Computed values

ordered Hf₀.₅Zr₀.₅O₂ (No. 7), Ti_Hf-Y_Hf associate, polar orthorhombic phase, Hf and Zr in alternate (001) planes, charge 0, spin 1/2, about C1 symmetry, nucleus: Ti with 7 O at 1.87 to 2.35 Å, part of the defect, 2.14 Å from the atom with the most spin; DD-PBE0 on HSE06 geometries (remark: not checked against measurements; a lower, rearranged state exists); quadrupole coupling eQVzz/h of ⁴⁷Ti: 35.5 MHz
rutile TiO2 (P42/mnm), Al on Ti's site next to F on O's site, charge -1, spin 1/2, about C1 symmetry, nucleus: Ti with 6 O at 1.92 to 2.00 Å, 3.57 Å from the atom with the most spin, mean of 2 alike; HSE06 (remark: not checked against measurements); quadrupole coupling eQVzz/h of ⁴⁷Ti: -13.8 MHz; field-gradient asymmetry η: 0.61